DFT results

1. rhombohedral NaBiAsBr (R3m), free-standing 2D crystal, 1 layer: LDA (remark: doubtful: it includes the strain energy of another functional's geometry) ΔE_f -0.5 eV per atom
2. orthorhombic MgZn2Te3 (Imm2): r2SCAN+D3(BJ) ΔE_f -0.7 eV per atom
3. trigonal Zn6S2SeTe3 (P3m1): MACE-MPA-0 (machine-learned potential) ΔE_f -0.6 eV per atom
4. FeSi-type ReSi: PBEsol ΔE_f -0.4 eV per atom [measured: formation enthalpy -52.718 kJ/mol]
5. Zr2CS MAX phase (P63/mmc): PBEsol ΔE_f -1.5 eV per atom
6. cubic Fe3Ni20B6 (Fm-3m): MACE-MPA-0 (machine-learned potential) ΔE_f -0.2 eV per atom
7. trigonal VSSe (P3m1), free-standing 2D crystal, 1 layer: PBEsol (remark: doubtful: it includes the strain energy of another functional's geometry) ΔE_f -0.8 eV per atom
8. hexagonal Hf3ZrNb4N8 (P-6m2): PBEsol ΔE_f -1.6 eV per atom